Q: What does LDA give for CaGe2P2 (#12)?
A: The reflectivity R(λ = 589 nm) is 48.99 %, the index of refraction at 589 nm is 5.045, the extinction coefficient at 589 nm is 1.738, the index of refraction at 193 nm is 0.668 and the extinction coefficient at 193 nm is 2.163.

Task: estimate the LDA result for AlPtNi (#62).
Answer: DOS within ~0.4 eV of EF 0.463 states/eV per atom

Q: What does MACE-MPA-0 (machine-learned potential) give for AlB3P2As2 (#156) (remark: doubtful: it relaxed to a cell whose proportions differ from the given one's by over 8%)?
A: The lowest optical-branch frequency at the BZ center (negative for an imaginary mode) is 60.31 1/cm.

Task: estimate the EAM (force field) result for Mo2W3 (#69).
Answer: V/N 15.8 A^3/atom

Q: What does PET-MAD-S 1.6 (machine-learned potential) give for MoAl (Fd-3m)?
A: The formation energy is -0.23 eV per atom.

Q: What does LDA give for Zn substituting for Ga (5-fold site) in CaNiGa6 (P4/mmm) (1 in 24) (remark: doubtful: the average over energy may be far from the value at the Fermi level itself, and can even change the other way)?
A: The DOS within ~0.4 eV of EF is 0.280 states/eV per atom.

Task: estimate the HSE06 result for Sb substituting for Se (next to 2 Hg and 2 Zn) in HgZn2SSe2 (Cm) (1 in 12).
Answer: theoretical energy gap between occupied and unoccupied states 0.000 eV

Q: What does r2SCAN give for Ga substituting for B in MgRh2PtB (P4/mmm) (1 in 8)?
A: The a-axis length is 4.110 Å, the cell length c is 4.109 Å and the change in average atomic volume is 0.862 %.

Q: What does Hartree-Fock give for CdZnCu4Ge2Se8 (#38)?
A: The theoretical energy band gap is 7.39 eV.

Task: estimate the r2SCAN+rVV10 result for Fe2Mg (#194).
Answer: net magnetization 1.64 μB/atom

Task: estimate the rev-vdW-DF2 result for GaCu4Pd7(10-10) surface (#164) (thickness t = 7.3 Å) (remark: doubtful).
Answer: DOS within ~0.2 eV of EF 0.582 states/eV per atom

Task: estimate the PBEsol+DMFT result for an indium substitutional on niobium in RhNb (#123) (25% In doping).
Answer: largest long-lived d-shell local moment in the paramagnetic state 0.127 μB and instantaneous d-shell moment (maximum over sites) 1.731 μB

Q: What does r2SCAN give for VZr3Te8 (#166)?
A: The DOS within ~0.4 eV of EF is 0.386 states/eV per atom.

Task: estimate the sX-LDA result for a (100) surface slab of Rb2Cs3I5 (around 8 Å thick, {211} surface in the parent cubic setting, substitutional K on the outermost Cs sites).
Answer: theoretical direct band gap 3.267 eV

Task: estimate the optB88-vdW result for a neutral tungsten vacancy (next to 2 Ti and 6 W) in W7Ti (#229) (supercell of 32 atoms, under tungsten-rich conditions) (remark: doubtful: it includes the strain energy of another functional's geometry).
Answer: formation energy 3.58 eV

Task: estimate the r2SCAN+D3(BJ) result for the (110) surface of Mg2ZrTi (P4mm) (10.5 Å film).
Answer: work function Φ 3.53 eV

Q: What does MACE-MPA-0 (machine-learned potential) give for neutral carbon in an interstitial position in BiZnBaSb (#12) (32-atom supercell, referenced to the pure elements)?
A: The formation energy is 3.89 eV.

Task: estimate the r2SCAN+D3(BJ)-ATM result for a germanium substitutional on indium in InRu2Ta (#123) (1/8 substitution) (remark: doubtful: the moment doesn't fit the electron count, so bands are partly filled on this k-mesh).
Answer: theoretical energy gap between occupied and unoccupied states 0.000 eV

Task: estimate the r2SCAN result for Sn substituting for Si (site 1 of 6) in PdNi2Si3 (P4mm) (1 in 24).
Answer: a-axis length 3.216 Å, cell length c 14.57 Å, average distance from the impurity site to the 10 nearest atoms 2.694 Å and change in average atomic volume 1.805 %

Q: What does r2SCAN+rVV10 give for Zn2Fe(001) surface (#63) (thickness t = 8.4 Å)?
A: The work function Φ is 4.72 eV.

Task: estimate the PBEsol result for a (001) film of HfVO4 (about 10 Å thick ({110} on the underlying tetragonal axes)).
Answer: net magnetization 0.17 μB/atom

Task: estimate the OFR2 result for CoRu4Hf5 (#123) (remark: doubtful: it includes the strain energy of another functional's geometry).
Answer: formation energy -0.72 eV per atom

Task: estimate the PBEsol result for a hafnium substitutional on lanthanum (site 2 of 5) in In3La12Mg (#123) (4.17% Hf doping) (remark: doubtful: a reported test of magnetic order or of stability may not show what is said of it).
Answer: DOS within ~0.4 eV of EF 1.226 states/eV per atom

Task: estimate the BEEF-vdW result for BiCd9Mg6Se14 (#8).
Answer: theoretical largest eigenvalue gap in the neighborhood of the Fermi level 0.351 eV and theoretical energy gap between occupied and unoccupied states 0.092 eV